[DFT (r2SCAN)] tetragonal Sc5Pd4Al (P4/mmm, #123): Fermi-level DOS projected onto Sc 3d orbitals (per eV per Sc atom) = 0.72, Fermi-level DOS projected onto Pd 4d orbitals (per eV per Pd atom) = 0.20, Fermi-level DOS projected onto Al 3p orbitals (per eV per Al atom) = 0.24
[DFT (r2SCAN)] tetragonal Sc2CoCu (P4/mmm, #123): Fermi-level DOS projected onto Sc 3d orbitals (per eV per Sc atom) = 0.66, Fermi-level DOS projected onto Co 3d orbitals (per eV per Co atom) = 0.34, Fermi-level DOS projected onto Cu 3d orbitals (per eV per Cu atom) = 0.15
[DFT (r2SCAN)] tetragonal CaYAuGa (P4mm, #99): Fermi-level DOS projected onto Ca 3d orbitals (per eV per Ca atom) = 0.31, Fermi-level DOS projected onto Y 4d orbitals (per eV per Y atom) = 0.61, Fermi-level DOS projected onto Au 5d orbitals (per eV per Au atom) = 0.070, Fermi-level DOS projected onto Ga 4s orbitals (per eV per Ga atom) = 0.043, Fermi-level DOS projected onto Ga 4p orbitals (per eV per Ga atom) = 0.53
[DFT (r2SCAN)] δ-Cr: Fermi-level DOS projected onto Cr 3d orbitals (per eV per Cr atom) = 0.43
[DFT (r2SCAN)] Zr6Ni2N (C2/m): Fermi-level DOS projected onto Zr 4d orbitals (per eV per Zr atom) = 0.77, Fermi-level DOS projected onto Ni 3d orbitals (per eV per Ni atom) = 0.36, Fermi-level DOS projected onto N 2p orbitals (per eV per N atom) = 0.059
[DFT (r2SCAN)] rhombohedral CaY2Sc (R3m, #160): Fermi-level DOS projected onto Ca 3d orbitals (per eV per Ca atom) = 0.55, Fermi-level DOS projected onto Y 4d orbitals (per eV per Y atom) = 0.68, Fermi-level DOS projected onto Sc 3d orbitals (per eV per Sc atom) = 0.89
[DFT (r2SCAN)] tetragonal MgCu5Zn4 (P4/mmm, #123): Fermi-level DOS projected onto Cu 3d orbitals (per eV per Cu atom) = 0.066, Fermi-level DOS projected onto Zn 3d orbitals (per eV per Zn atom) = 0.006
[DFT (r2SCAN)] orthorhombic La11Ni4Zn9 (Cmmm, #65): Fermi-level DOS projected onto La 5d orbitals (per eV per La atom) = 1.01, Fermi-level DOS projected onto La 4f orbitals (per eV per La atom) = 0.12, Fermi-level DOS projected onto Ni 3d orbitals (per eV per Ni atom) = 0.25, Fermi-level DOS projected onto Zn 3d orbitals (per eV per Zn atom) = 0.011
[DFT (r2SCAN)] cubic Cu3CoS4 (P-43m, #215): Fermi-level DOS projected onto Cu 3d orbitals (per eV per Cu atom) = 0.31, Fermi-level DOS projected onto Co 3d orbitals (per eV per Co atom) = 0.45, Fermi-level DOS projected onto S 3p orbitals (per eV per S atom) = 0.49
[DFT (r2SCAN)] HfCuGe2 (P4/nmm): Fermi-level DOS projected onto Hf 5d orbitals (per eV per Hf atom) = 0.68, Fermi-level DOS projected onto Cu 3d orbitals (per eV per Cu atom) = 0.13, Fermi-level DOS projected onto Ge 4s orbitals (per eV per Ge atom) = 0.019, Fermi-level DOS projected onto Ge 4p orbitals (per eV per Ge atom) = 0.25
[DFT (r2SCAN)] monoclinic LaMn4B4 (P2/c, #13): Fermi-level DOS projected onto La 5d orbitals (per eV per La atom) = 0.34, Fermi-level DOS projected onto La 4f orbitals (per eV per La atom) = 0.064, Fermi-level DOS projected onto Mn 3d orbitals (per eV per Mn atom) = 0.77, Fermi-level DOS projected onto B 2p orbitals (per eV per B atom) = 0.16
[DFT (r2SCAN)] V5Re4 (I4/mmm): Fermi-level DOS projected onto V 3d orbitals (per eV per V atom) = 0.52, Fermi-level DOS projected onto Re 5d orbitals (per eV per Re atom) = 0.26
[DFT (r2SCAN)] orthorhombic YMn2CP (Cmcm, #63): Fermi-level DOS projected onto Y 4d orbitals (per eV per Y atom) = 0.15, Fermi-level DOS projected onto Mn 3d orbitals (per eV per Mn atom) = 0.33, Fermi-level DOS projected onto C 2p orbitals (per eV per C atom) = 0.031, Fermi-level DOS projected onto P 3p orbitals (per eV per P atom) = 0.025
[DFT (r2SCAN)] Sr3LaPd4 (P4/mmm): Fermi-level DOS projected onto Sr 4d orbitals (per eV per Sr atom) = 0.31, Fermi-level DOS projected onto La 5d orbitals (per eV per La atom) = 0.75, Fermi-level DOS projected onto La 4f orbitals (per eV per La atom) = 0.067, Fermi-level DOS projected onto Pd 4d orbitals (per eV per Pd atom) = 0.076
[DFT (r2SCAN)] monoclinic Hf2Ti3Ga4 (P2_1/c, #14): Fermi-level DOS projected onto Hf 5d orbitals (per eV per Hf atom) = 0.71, Fermi-level DOS projected onto Ti 3d orbitals (per eV per Ti atom) = 0.93, Fermi-level DOS projected onto Ga 4s orbitals (per eV per Ga atom) = 0.009, Fermi-level DOS projected onto Ga 4p orbitals (per eV per Ga atom) = 0.14
[DFT (r2SCAN)] monoclinic Rh4GeSi3 (Pm, #6): Fermi-level DOS projected onto Rh 4d orbitals (per eV per Rh atom) = 0.43, Fermi-level DOS projected onto Ge 4s orbitals (per eV per Ge atom) = 0.034, Fermi-level DOS projected onto Ge 4p orbitals (per eV per Ge atom) = 0.16, Fermi-level DOS projected onto Si 3p orbitals (per eV per Si atom) = 0.14
[DFT (r2SCAN)] monoclinic Mg5Pd2In5 (C2/m, #12): Fermi-level DOS projected onto Pd 4d orbitals (per eV per Pd atom) = 0.15, Fermi-level DOS projected onto In 5s orbitals (per eV per In atom) = 0.098, Fermi-level DOS projected onto In 5p orbitals (per eV per In atom) = 0.50
[DFT (r2SCAN)] orthorhombic Sr2Cu2O5 (Pbam, #55): Fermi-level DOS projected onto Sr 4d orbitals (per eV per Sr atom) = 0.014, Fermi-level DOS projected onto Cu 3d orbitals (per eV per Cu atom) = 0.26, Fermi-level DOS projected onto O 2p orbitals (per eV per O atom) = 0.29
[DFT (r2SCAN)] Y6Ag16Al7 (Fm-3m): Fermi-level DOS projected onto Y 4d orbitals (per eV per Y atom) = 0.95, Fermi-level DOS projected onto Ag 4d orbitals (per eV per Ag atom) = 0.066, Fermi-level DOS projected onto Al 3p orbitals (per eV per Al atom) = 0.55
[DFT (r2SCAN)] tetragonal CaPtN (P4_2/mmc, #131): Fermi-level DOS projected onto Ca 3d orbitals (per eV per Ca atom) = 0.15, Fermi-level DOS projected onto Pt 5d orbitals (per eV per Pt atom) = 0.34, Fermi-level DOS projected onto N 2p orbitals (per eV per N atom) = 0.31
[r2SCAN+rVV10] orthorhombic Y3Sb2S (Immm, #71): Fermi-level DOS projected onto Y 4d orbitals (per eV per Y atom) = 0.46, Fermi-level DOS projected onto Sb 5s orbitals (per eV per Sb atom) = 0.003, Fermi-level DOS projected onto Sb 5p orbitals (per eV per Sb atom) = 0.098, Fermi-level DOS projected onto S 3p orbitals (per eV per S atom) = 0.042
[DFT (r2SCAN)] orthorhombic Y2Ru3 (Cmce, #64): Fermi-level DOS projected onto Y 4d orbitals (per eV per Y atom) = 0.25, Fermi-level DOS projected onto Ru 4d orbitals (per eV per Ru atom) = 0.70
[DFT (r2SCAN)] cubic FeIr3 (Pm-3m, #221): Fermi-level DOS projected onto Fe 3d orbitals (per eV per Fe atom) = 0.60, Fermi-level DOS projected onto Ir 5d orbitals (per eV per Ir atom) = 0.91
[DFT (r2SCAN)] orthorhombic Sr4Au3Ge (Pmm2, #25): Fermi-level DOS projected onto Sr 4d orbitals (per eV per Sr atom) = 0.62, Fermi-level DOS projected onto Au 5d orbitals (per eV per Au atom) = 0.049, Fermi-level DOS projected onto Ge 4s orbitals (per eV per Ge atom) = 0.014, Fermi-level DOS projected onto Ge 4p orbitals (per eV per Ge atom) = 1.43